Calculated properties

## hexagonal VAl (space group P-6m2), Al_V^{0}, 36-atom host supercell
LDA results
density of states N(E) averaged over approximately E_F ± 0.4 eV: 0.813 states/eV per atom

## orthorhombic ordered W0.8Mo0.2N (space group Amm2)
GGA-PBEsol results
density of states N(E) averaged over approximately E_F ± 0.4 eV: 0.508 states/eV per atom
modulus of rigidity (Hill average): 173.7 GPa
VRH-averaged elastic modulus E: 455.1 GPa
Poisson's ratio (Hill): 0.310